Simulation summary

Formula; Case; Functional; Remark; ΔE_B(Zn 1s, initial state) with respect to the pristine-film Zn average [eV]; Initial-state Zn 1s core-level binding energy shift relative to the same atom in the defect-free structure [eV]
amorphous Ga-Zn-O with Ga:Zn = 1:2; "Zn atom (bonded to 4 O; 3.34 Å from the defect) at an O vacancy (charge 0; the missing O was bonded to 1 Ga and 2 Zn; nearest metals Zn at 1.6 Å, Zn at 1.6 Å, Ga at 1.6 Å, Zn at 3.3 Å and Zn at 3.4 Å)"; r2SCAN meta-GGA; "not checked against measurements; a learned potential made the glass; with the core hole its sign may differ"; -0.22; 0.00